{"formula": "F-43m CdTe(110)/P-43m Cu3TaTe4(110) heterostructure", "xc": "r2SCAN+rVV10 with HSE06 band edges", "VBO (CdTe − Cu3TaTe4) [eV]": -0.402, "CBO (CdTe − Cu3TaTe4) [eV]": -0.743}
{"formula": "Pnma LaScO3(100) on F-43m CuBr(110)", "xc": "r2SCAN+rVV10", "work of separation [J m-2]": 1.05, "shortest distance across the interface [Å]": 1.86, "interface dipole [eV]": 0.198}